Calculated properties

Task: estimate the LDA result for AsBaHHg (space group #129).
Answer: electronic density of states near the Fermi level (within about 0.2 eV) 0.123 states/eV per atom

Q: What does r2SCAN give for AuMg3Pt2 (space group #123)?
A: The electronic density of states near the Fermi level (within about 0.2 eV) is 0.230 states/eV per atom.

Task: estimate the LDA+SOC result for Al2GaN2As (space group P3m1).
Answer: electronic density of states near the Fermi level (within about 0.2 eV) 0.154 states/eV per atom

Q: What does BEEF-vdW give for PdPtSi2 (space group #26) (on the lattice of CoPtSi2)?
A: The electronic density of states near the Fermi level (within about 0.2 eV) is 0.270 states/eV per atom.

Task: estimate the MS0 result for Ti4Al3 (space group P6/mmm) (+1.5% shear strain between [1-100] and [0001]).
Answer: electronic density of states near the Fermi level (within about 0.2 eV) 0.516 states/eV per atom, E_strain 1.055 meV per atom and shearing stress (τ) 1.339 GPa

Q: What does r2SCAN give for MoP2 (space group Fd-3m)?
A: The electronic density of states near the Fermi level (within about 0.2 eV) is 0.661 states/eV per atom.

Task: estimate the PBEsol result for AlLaSi (space group #187) (on the lattice of LaAlGe).
Answer: electronic density of states near the Fermi level (within about 0.2 eV) 0.208 states/eV per atom

Q: What does LAK give for BiS2Sc (space group #15)?
A: The electronic density of states near the Fermi level (within about 0.2 eV) is 0.114 states/eV per atom.

Task: estimate the HSE06 result for W6GeSi2 (space group P-62m) (on the lattice of Ti6GeSi2).
Answer: electronic density of states near the Fermi level (within about 0.2 eV) 0.417 states/eV per atom

Q: What does r2SCAN+rVV10 give for CoZn5 (space group #155)?
A: The electronic density of states near the Fermi level (within about 0.2 eV) is 0.405 states/eV per atom.

Task: estimate the PBEsol+D3(BJ) result for BeSe2 (space group #12).
Answer: electronic density of states near the Fermi level (within about 0.2 eV) 0.218 states/eV per atom and ⟨v_F⟩ 4.470 10⁵ m/s

Q: What does HSE06 give for In3La3Rh2 (space group #189) (on the lattice of Sc3Rh2In3)?
A: The electronic density of states near the Fermi level (within about 0.2 eV) is 0.601 states/eV per atom.

Task: estimate the WC result for AlCa2Ga (space group #63).
Answer: electronic density of states near the Fermi level (within about 0.2 eV) 0.671 states/eV per atom

Task: estimate the LDA result for Ag3Li (space group #221) (remark: doubtful).
Answer: electronic density of states near the Fermi level (within about 0.2 eV) 0.338 states/eV per atom and ⟨v_F⟩ 9.364 10⁵ m/s

Task: estimate the LDA result for ZrSi2 (zirconium disilicide) (space group #139).
Answer: electronic density of states near the Fermi level (within about 0.2 eV) 0.786 states/eV per atom and ⟨v_F⟩ 4.707 10⁵ m/s

Q: What does PBEsol give for AuNiTe (space group #216)?
A: The electronic density of states near the Fermi level (within about 0.2 eV) is 0.504 states/eV per atom, the ⟨v_F⟩ is 6.327 10⁵ m/s, the Voigt–Reuss–Hill shear modulus is 12.48 GPa, the VRH-averaged elastic modulus E is 36.20 GPa, the elastic stiffness coefficient c11 is 143.5 GPa and the elastic stiffness coefficient c12 is 108.4 GPa.

Q: What does r2SCAN give for MoPtRh (space group #107)?
A: The electronic density of states near the Fermi level (within about 0.2 eV) is 0.765 states/eV per atom, the ⟨v_F⟩ is 5.115 10⁵ m/s, the free-carrier plasma energy averaged over all directions is 6.868 eV, the ab-plane unscreened plasma frequency is 7.823 eV, the ρ × λ (directional average) is 6.715 10⁻¹⁶ Ω m² and the (ρλ)_ab is 5.171 10⁻¹⁶ Ω m².

Task: estimate the WC result for CuRh2Zr (space group #123).
Answer: electronic density of states near the Fermi level (within about 0.2 eV) 0.874 states/eV per atom and ⟨v_F⟩ 2.970 10⁵ m/s

Q: What does r2SCAN+SOC give for Al3GaNb2 (space group #166)?
A: The electronic density of states near the Fermi level (within about 0.2 eV) is 0.541 states/eV per atom.

Task: estimate the HSE06 result for AlRu3Ta (space group #63).
Answer: electronic density of states near the Fermi level (within about 0.2 eV) 0.230 states/eV per atom

Q: What does PBEsol give for Ru5IrNi3 (space group P31m) (remark: doubtful: two programs disagree under PBEsol)?
A: The electronic density of states near the Fermi level (within about 0.2 eV) is 1.399 states/eV per atom.

Q: What does HSE06 give for Ir5Mo (space group #65) (at 16 GPa)?
A: The electronic density of states near the Fermi level (within about 0.2 eV) is 0.479 states/eV per atom.

Task: estimate the SCAN result for GePV (space group #107).
Answer: electronic density of states near the Fermi level (within about 0.2 eV) 0.404 states/eV per atom and ⟨v_F⟩ 3.138 10⁵ m/s

Task: estimate the r2SCAN result for AlGaRu2 (space group #225) (on the lattice of Co2GaAl).
Answer: electronic density of states near the Fermi level (within about 0.2 eV) 0.635 states/eV per atom, ⟨v_F⟩ 6.171 10⁵ m/s, free-carrier plasma energy averaged over all directions 8.272 eV and ρ × λ (directional average) 5.406 10⁻¹⁶ Ω m²